Simulation summary

formula, space group, system, theory, remark, result
Ba2SrSi6 (barium strontium silicide), "P-3m1, no. 164", +0.75% biaxial strain in the (10-10) plane, GGA-PBEsol, -, mean density of states in a window of roughly ±0.2 eV centred on E_F 0.302 states/eV per atom; elastic strain energy 0.727 meV atom⁻¹; avg. in-plane stress (+ = tension) 0.712 GPa
CuSbTe2, "R-3m, no. 166", -, PBE+D3(BJ), -, mean density of states in a window of roughly ±0.2 eV centred on E_F 0.335 states/eV per atom; ⟨v_F⟩ 8.487 10⁵ m/s
PbSiGe2, "Pmm2, no. 25", -, TPSS, -, mean density of states in a window of roughly ±0.2 eV centred on E_F 0.068 states/eV per atom
RePt9 intermetallic, "P-6m2, no. 187", -, DFT-LDA, -, mean density of states in a window of roughly ±0.2 eV centred on E_F 1.486 states/eV per atom
Sc2AgSiN4, P-6m2, -, vdW-DF-C09, doubtful, mean density of states in a window of roughly ±0.2 eV centred on E_F 0.171 states/eV per atom
TiSnSe4, -, "sheet, +2.4% biaxial strain in its plane", DFT-LDA, doubtful, mean density of states in a window of roughly ±0.2 eV centred on E_F 0.225 states/eV per atom
TiCrAlC (titanium chromium aluminum carbide), "P-3m1, no. 164", +1% biaxial strain in the (0001) plane, r²SCAN, -, mean density of states in a window of roughly ±0.2 eV centred on E_F 0.424 states/eV per atom
HfSeTe, P-6m2, on the lattice of MoSeTe, rev-vdW-DF2, -, mean density of states in a window of roughly ±0.2 eV centred on E_F 0.723 states/eV per atom
GaAlNAs, Pmc21, -, GGA-PBE, -, mean density of states in a window of roughly ±0.2 eV centred on E_F 0.018 states/eV per atom
TiTaRu2 intermetallic, "Fm-3m, no. 225", at 6 GPa, r²SCAN, doubtful, mean density of states in a window of roughly ±0.2 eV centred on E_F 0.728 states/eV per atom
NiAuCuAl, F-43m, -, r²SCAN+rVV10, -, mean density of states in a window of roughly ±0.2 eV centred on E_F 0.420 states/eV per atom; ⟨v_F⟩ 8.181 10⁵ m/s
Ti2Si3C3Sn2, "R3m, no. 160", -, DFT-LDA, -, mean density of states in a window of roughly ±0.2 eV centred on E_F 0.473 states/eV per atom
Cd3SeTe2, "P-3m1, no. 164", at 1 GPa, DFT-LDA, -, mean density of states in a window of roughly ±0.2 eV centred on E_F 0.372 states/eV per atom
LiAuPbAl, F-43m, -, PBE+D3(BJ), -, mean density of states in a window of roughly ±0.2 eV centred on E_F 0.420 states/eV per atom; ⟨v_F⟩ 9.101 10⁵ m/s
PtNiSi (platinum nickel silicide), "F-43m, no. 216", at 2.5 GPa, DFT-LDA, -, mean density of states in a window of roughly ±0.2 eV centred on E_F 0.568 states/eV per atom; ⟨v_F⟩ 7.008 10⁵ m/s
TaGeSi, "Fdd2, no. 43", -, r²SCAN, -, mean density of states in a window of roughly ±0.2 eV centred on E_F 0.252 states/eV per atom